{"formula": "orthorhombic Pb2S4ScTl", "sg": "Cmmm", "xc": "r²SCAN+rVV10", "shear modulus μ [GPa]": 33, "modulus of elasticity in tension [GPa]": 84}
{"formula": "rhombohedral BiGdS3", "sg": "R3c", "xc": "r²SCAN+rVV10", "shear modulus μ [GPa]": 20, "modulus of elasticity in tension [GPa]": 54}
{"formula": "orthorhombic Nb3Sn2Ti3", "sg": "C2221", "xc": "DFT-PBE", "shear modulus μ [GPa]": 29, "modulus of elasticity in tension [GPa]": 82}
{"formula": "CuAu-ordered copper aluminium disulphide", "xc": "DFT-r2SCAN", "shear modulus μ [GPa]": 38, "modulus of elasticity in tension [GPa]": 99}